Formula & Space group & Method & Elastic modulus c$_{11}$ [GPa] & Elastic modulus c$_{12}$ [GPa] & Elastic modulus c$_{13}$ [GPa] & Elastic modulus c$_{33}$ [GPa] & Elastic modulus c$_{44}$ [GPa] & Elastic modulus c$_{66}$ [GPa] \\
\hline
YFe$_{2}$Si$_{2}$B & P4/mmm & r2SCAN meta-GGA & 309 & 86.4 & 54.1 & 317 & 89.2 & 33.7 \\